WNbCsO6 (space group No. 74), (100)-plane biaxial strain: +4.5%, cell clamped out of plane; DFT-PBE; electron effective mass 0.84 m_e
InSc3N4 (space group No. 12), +0.8% biaxial strain parallel to (100); DFT-PBE; electron effective mass 0.48 m_e
Al3GaN4 (space group No. 12); DFT-PBEsol; electron effective mass 0.29 m_e
GeSc4Te7 (space group No. 164), +1.6% biaxial strain parallel to (0001); LAK; electron effective mass 0.73 m_e